DFT results

When InSn₂As (indium tin arsenide) [No. 160] is calculated with r²SCAN+rVV10, the volume is 31.6 Å³/atom.